DFT results

With r2SCAN+rVV10, we obtain for a Cl atom (in Cl2Hf; bonded to Hf) of the adsorbed product of the step HfCl3* → HfCl2* + Cl* (earlier: HfCl4 dissociates at its bond to Cl) on bare anatase-phase TiO2 (101) substrate (at a coverage of 0.86/nm²) (remark: the product may have lower forms) a Cl–Hf bond length of 2.34 Å and a height h above the top non-H atom of the adsorbate-free slab of 2.7 Å. With r²SCAN, we obtain for the (C_i–B_Si) defect complex in 4H-carborundum (4H polytype, charge 0, Cs symmetry, local vibrational mode: the 4th highest of 5, mostly of atoms other than the defect's C and B, in a phonon gap) an E_kin(atom)/E_kin(mode) for C at 1.52 Å from the defect's C (higher ratio of 2 such atoms) of 0.50 and a mode KE fraction on a C neighbor at 1.52 Å from the defect C (lower value of 2 such neighbors) of 0.04. With r2SCAN with semicore states, we obtain for an In atom (bonded to 5 O at 2.06 to 2.34 Å) in a-InGaZnO (In:Ga:Zn = 3:1:1) (pristine, quenched model 4) (remark: such values missed their lab check, which had only other elements; a learned potential made the glass) a ¹¹⁵In NQCC (C_Q) of 202 MHz. Calculations on the gas-phase reaction [WI5]2 → 2 WI5 with a collision-limit estimate on ωB97M(2)//PBE0-D3(BJ) (remark: not checked against measurements; a ground state's spin is unsure; at the collision or kT/h limit) yield a log10 k∞ (s⁻¹), upper bound, 200 °C of 13.0. With optB88-vdW//rev-vdW-DF2, we obtain for CH3O adlayer/β-Mo2N(001) (Mo/N-terminated) (slab cell with a surface area of 1.08 nm²) (remark: not checked against measurements) an E_f/adsorbate (mean) at 0.9 per nm², gas references CH4, H2O and H2 of -0.16 eV, an E_f/adsorbate (mean) at 2.8 per nm², gas references CH4, H2O and H2 of -0.15 eV, an E_f/adsorbate (mean) at 4.6 per nm², gas references CH4, H2O and H2 of -0.17 eV, an E_f/adsorbate (mean) at 5.6 per nm², gas references CH4, H2O and H2 of -0.18 eV, an E_f/adsorbate (mean) at 7.4 per nm², gas references CH4, H2O and H2 of -0.18 eV and an E_f/adsorbate (mean) at 8.3 per nm², gas references CH4, H2O and H2 of -0.14 eV. Calculations on La-doped rocksalt Al0.67Sc0.33N with 2.08% of the cation sites substituted (unstressed, disorder represented by a single Al31Sc16LaN48 quasirandom cell) with r2SCAN+rVV10 yield a mean Bader net atomic charge on aluminum of 2.52 e, a mean Bader net atomic charge on scandium of 1.89 e, a mean Bader net atomic charge on lanthanum of 1.73 e and a mean Bader net atomic charge on nitrogen of -2.29 e. With RPBE on rescaled PBEsol geometries, we obtain for the Au solute atom at the (111) surface of nickel (Fm-3m) (fcc-site adsorption of atomic Au on the terrace, line density 1 per 7.3 Å of step, non-reconstructed (332) vicinal face with close-packed B steps (triangular risers), 11.3 Å terrace width) a local magnetic moment on Au of 0.1 Bohr magnetons. Calculations on Fe_Ga in CuAu-I Ga0.5Al0.5As (alloy with ordered site occupancies, growth conditions best suited to forming the defect, μ_Fe − μ_Fe(elemental) = 0 eV, μ_Ga − μ_Ga(elemental) = -0.69 eV) with r2SCAN with HSE06 band edges (remark: the defect may not keep this charge in a larger cell; not checked against measurements) yield an E_f(q = +1, EF = E_VBM) of 1.09 eV. With CCSD(T)//ωB97X-D3(BJ), we obtain for dissociative electron attachment to gas-phase WFCl3 yielding WFCl2⁻ + Cl (remark: not checked against measurements; a ground state's spin is unsure) a thermodynamic threshold (T = 0 K) of 2.18 eV. Calculations on the electron-induced loss of a singly charged oxygen cation from gas-phase IrO2Cl leaving neutral IrOCl and 2 free electrons with ωB97M-V//ωB97X-D3(BJ) (remark: not checked against measurements) yield a thermodynamic threshold (T = 0 K) of 18.35 eV. Calculations on 3-hexyne adsorbed on β-Si3N4(0001) with 6.0 F and 6.0 NH per nm² (molecular adsorption, coverage 0.67 nm⁻²) with HSE06-D3//r2SCAN+rVV10 (remark: not checked against measurements) yield an electronic adsorption energy ΔE_ads, exothermic negative of -0.54 eV. With LAK + Landauer transport, we obtain for magnesium substituted on the Al sublattice at the symmetric (101)[010] tilt grain boundary in θ-CuAl2 (number of solute atoms per unit GB area = 4.34 nm⁻²) (remark: the same calculation in r2SCAN missed its lab check on pure metals' clean boundaries; a lower structure of the clean boundary exists; may not be converged) an increase in resistance-area product over the clean boundary of 0.184 fΩ m², an area-normalized resistance of 0.861 fΩ m², a mean reflection coefficient for electrons of 45.2 % and a G/A (Landauer) of 0.5250 ×10¹⁵ S/m². With RPBE//rev-vdW-DF2, we obtain for the (110) surface of CuAl (C2/m) (outer planes as cut: Cu/Al/Cu/Al at depths of 0.0/0.2/0.6/1.0 Å, axes: 12.1 × 4.1 × 6.9 Å) (remark: not checked against measurements) a WF of 4.40 eV. With HISS, we obtain for P on O's site in MgO (Fm-3m) (net spin 0 μB at charge +3 and 1 μB at charge +2) (remark: it has rearranged away from the named sites; a lower electronic state was found; one charge is never the lowest (negative U); the carrier changes its orbital on the way; one vibration describes it poorly; such barriers missed their lab check, and real ones can be far lower) an electron capture barrier from Marcus theory (initial charge state +3) of 0.15 eV, a classical thermal barrier for hole capture from the 1D configuration-coordinate model, starting charge state +2 of 0.02 eV and an activation barrier for capture of a hole at charge +2, Marcus model of 0.00 eV. Calculations on adsorbed O2 on a fluorinated α-Al2O3 (0001) surface carrying 15.3 bridging F atoms per nm² (molecular adsorption, coverage 0.73 nm⁻²) with r2SCAN+rVV10 (remark: not checked against measurements) yield an electronic adsorption energy ΔE_ads, exothermic negative of -0.11 eV. With LDA on r2SCAN+rVV10 geometries, we obtain for an unsupported (101) nanosheet comprising 5 cationic layers of t-ZrO2 (P42/nmc) (indexed in a 3.6 × 3.6 × 5.2 Å basis, double-sided H2O adsorption, 2 per side per 45 Å² cell) (remark: not checked against measurements; sensitive to the arrangement of H) a magnitude of the vacuum-level offset between the two faces of 0.00 eV.